First-principles data

B3LYP-D4/C-PCM with no outer waters gives aqueous [Cu(C2H4NO2)3]⁻ (distorted square pyramidal, doublet, ligand bound by 3 amine N and 2 carboxyl O; ligand, in any protonation state: glycinate) a shortest Cu–N bond length to the ligand's amine N donors of 2.020 Å, a longest Cu–N bond to the ligand's amino group of 2.056 Å, a shortest copper–carboxyl oxygen bond length of 2.035 Å and a d_max(Cu–O_carboxyl) of 2.249 Å.